DFT results

Within DFT (PBEsol), a neutral Si vacancy in K2Mg2Si2O7 (space group P-31m) (39-atom cell, from the pure elements) is found to have a defect formation energy of 14.69 eV.
Within PET-MAD-S 1.6 (machine-learned potential), a neutral F vacancy (2-fold site) in Rb2NaNbOF5 (space group I4mm) (30-atom cell, from the pure elements) is found to have a defect formation energy of 6.74 eV.
Within DFT-LDA, V_H (q = 0) (site 1 of 2) in BaH₄O₂Br₂ (space group #15) (36-atom cell, μi = μi(pure element)) (remark: doubtful: it includes the strain energy of another functional's geometry) is found to have a defect formation energy of 2.98 eV.
Ga_Hf (q = 0) in Hf₃Zr₇Ga₃Sb₃ (space group #189) (32-atom cell, μi = μi(pure element)) was studied in r2SCAN meta-GGA, where its defect formation energy equals 1.61 eV.
V_Mg (q = 0) (site 2 of 2) in Mg₂PbSnS₄ (space group #10) (32-atom cell, μi = μi(pure element)) was studied in DFT (PBEsol), where its defect formation energy equals 2.90 eV.
V_Ag (q = 0) (next to 10 Ag and 2 Cr) in CrAg₈ (space group #139) (Cr-rich case, periodic cell with 27 atoms) was studied in DFT (PBEsol), where its defect formation energy equals 1.28 eV.
Within r2SCAN meta-GGA, In_Ti (q = 0) (15-fold site) in Ti₃InN (space group #65) (30-atom cell, μi = μi(pure element)) is found to have a defect formation energy of 2.50 eV.
Within SOGGA11, As_P (q = 0) in ordered HfAs₀.₅P₀.₅ (space group #194) (32-atom cell, μi = μi(pure element)) is found to have a defect formation energy of 0.71 eV.
Within HSE06 hybrid DFT, W_Fe (q = 0) in V₂WFe (space group #225) (32-atom cell, μi = μi(pure element)) (remark: doubtful: it includes the strain energy of another functional's geometry) is found to have a defect formation energy of -1.04 eV.
Na_Ag (q = 0) in NaAgF₄ (space group #140) (24-atom cell, μi = μi(pure element)) was studied in DFT-LDA (remark: doubtful: the cell, or its vacuum, may be too small for this result), where its defect formation energy equals -0.04 eV.
Within MS-B86bl, a neutral Se vacancy (site 2 of 6) in Hf4PtSe6Te4 (space group P3m1) (45-atom cell, from the pure elements) (remark: doubtful: it includes the strain energy of another functional's geometry) is found to have a defect formation energy of 3.18 eV.
V_Zr (q = 0) (13-fold site) in Hf₃ZrO (space group #1) (30-atom cell, μi = μi(pure element)) was studied in r2SCAN meta-GGA, where its defect formation energy equals 3.05 eV.
V_O (q = 0) (6-fold site) in Ba₃LaSn₂O₉ (space group #164) (30-atom cell, μi = μi(pure element)) was studied in r²SCAN+rVV10, where its defect formation energy equals -0.06 eV.
Within DFT (PBEsol), a neutral Cu vacancy (4-fold site) in Sr2AgCu3Sb4 (space group P-4m2) (30-atom cell, from the pure elements) is found to have a defect formation energy of 0.28 eV.
A neutral C vacancy (next to 3 Hf and 3 Zr) in Hf2ZrC3 (space group C2/m) (24-atom cell, from the pure elements) was studied in r²SCAN+SOC (remark: doubtful: it includes the strain energy of another functional's geometry), where its defect formation energy equals 1.74 eV.
V_Hf (q = 0) (site 1 of 2) in ordered Hf₀.₈Ti₀.₂S₂ (space group #164) (45-atom cell, μi = μi(pure element)) was studied in MACE-MPA-0+D3(BJ) (machine-learned potential), where its defect formation energy equals 6.91 eV.
As_Ni (q = 0) (10-fold site) in TiNi₅As (space group #123) (28-atom cell, μi = μi(pure element)) was studied in N12 (remark: doubtful: it includes the strain energy of another functional's geometry), where its defect formation energy equals 0.99 eV.
A neutral Sn-on-Y antisite in La2Y2Sn2O (space group I4/mmm) (35-atom cell, from the pure elements) was studied in r2SCAN meta-GGA, where its defect formation energy equals 2.17 eV.
Within DFT (PBEsol), Sn_Hf (q = 0) in Mg₂HfSnO₆ (space group #146) (40-atom cell, μi = μi(pure element)) is found to have a defect formation energy of 5.22 eV.
V_Rh (q = 0) in SrRhGe₂Si (space group #107) (45-atom cell, μi = μi(pure element)) was studied in r2SCAN meta-GGA, where its defect formation energy equals 2.51 eV.
Within mBEEF, a neutral Se vacancy (site 8 of 8) in Ta3WSe8 (space group Cm) (36-atom cell, from the pure elements) (remark: doubtful: it includes the strain energy of another functional's geometry) is found to have a defect formation energy of 1.86 eV.
Liᵢ (q = 0) in CsVS₂O₈ (space group #147) (36-atom cell, μi = μi(pure element)) was studied in DFT (PBEsol), where its defect formation energy equals -1.76 eV.
V_Al (q = 0) (site 2 of 3) in ordered In₀.₄Al₀.₆N (space group #160) (40-atom cell, μi = μi(pure element)) was studied in r2SCAN meta-GGA, where its defect formation energy equals 9.07 eV.
V_Pd (q = 0) (next to 4 Cu and 8 Pd) in Pd₆CuBi (space group #123) (32-atom cell, μi = μi(pure element)) was studied in HSE06 hybrid DFT (remark: doubtful: it includes the strain energy of another functional's geometry), where its defect formation energy equals 1.39 eV.
Within DFT (PBEsol), Cu_Ni (q = 0) in PdNiCu (space group #107) (27-atom cell, μi = μi(pure element)) is found to have a defect formation energy of -0.28 eV.
Within PET-OMat-S (machine-learned potential), Ga_Al (q = 0) in ordered Ga₀.₇₅Al₀.₂₅N (space group #25) (32-atom cell, μi = μi(pure element)) is found to have a defect formation energy of 1.86 eV.
Within DFT-LDA, Sᵢ (q = 0) in AsS (space group #19) (As-rich case, periodic cell with 32 atoms) (remark: doubtful: it includes the strain energy of another functional's geometry) is found to have a defect formation energy of -0.30 eV.
Within r²SCAN+D3(BJ), a neutral H vacancy (site 1 of 3) in LiH3NI (space group P21) (24-atom cell, from the pure elements) is found to have a defect formation energy of 2.55 eV.
Within DFT-LDA, a neutral In interstitial in In4Ga3Te6Se (space group P-1) (28-atom cell, from the pure elements) (remark: doubtful: it includes the strain energy of another functional's geometry) is found to have a defect formation energy of 0.47 eV.
Nᵢ (q = 0) in Hf₂Ga₂Al (space group #43) (30-atom cell, μi = μi(pure element)) was studied in SevenNet-l3i5 (machine-learned potential), where its defect formation energy equals -1.60 eV.
Gaᵢ (q = 0) in CaTi₂Ga₄ (space group #139) (28-atom cell, μi = μi(pure element)) was studied in DFT-LDA (remark: doubtful: it includes the strain energy of another functional's geometry), where its defect formation energy equals 1.82 eV.
Within MACE-MPA-0 (machine-learned potential), Sb_Ir (q = 0) (site 3 of 3) in Sr₂Ir₄SnSb₃ (space group #115) (30-atom cell, μi = μi(pure element)) is found to have a defect formation energy of 1.23 eV.